DFT results

The Y–F complex (Y_{Zr}–F_{O}) in ordered Hf0.5Zr0.5O2 in Pc (an ordered alloy, in its lowest form at each charge) was studied in DD-r²SCAN (remark: not checked against measurements), where its Ω_rel for q = -2 with E_F at the valence-band maximum equals 10.4 Å³, its relaxation volume for q = -2, E_F at the CBM equals 6.0 Å³, its change in formation energy per unit tensile biaxial strain in the (001) plane for charge state -2 with the Fermi level at the valence band maximum equals -90 meV/% and its strain coefficient of the formation energy for uniaxial stress along [100], tension positive, charge state q = -2, E_F = VBM equals 14 meV/%.